{"formula": "amorphous InGaZnO4 of low density (4.75 g/cm³)", "case": "O atom (neighbours Ga at 2.00 Å (which has 4 O), In at 2.05 Å (4 O), In at 2.09 Å (6 O); 2.55 Å from the defect) at interstitial H (charge -1; as H on metal; nearest metals Ga at 1.7 Å, Zn at 1.8 Å, Ga at 3.1 Å, In at 3.4 Å and In at 3.5 Å)", "xc": "LAK ΔSCF on r2SCAN geometries", "remark": "not checked against measurements; a learned potential made the glass; usually not the lowest form at this charge; without the cell's charged background, about 0.2 eV higher per unit of positive charge", "O 1s BE shift vs. mean O BE of the defect-free film [eV]": -0.37}
{"formula": "SiO2 (amorphous)", "case": "reaction Si-O + H2S → Si-SH + H-O of one molecule with one Si-O bond, at one 1.64 Å bond picked for a low product, with the attacked Si bonded to 4 O, and the leaving O to 2 Si at an angle of 128° to the bond, at the transition state", "xc": "r2SCAN+rVV10", "remark": "a learned potential made the glass", "imaginary frequency ν‡ with the rest of the glass network frozen [cm^-1]": 880, "distance between the attacked Si and the leaving O [Å]": 1.91, "internuclear distance r between the attacked silicon and the sulfur of the attacking molecule [Å]": 2.36, "S–H distance (S from the molecule, H the transferred atom) [Å]": 1.53, "internuclear distance r from the migrating H to the leaving-group O [Å]": 1.33}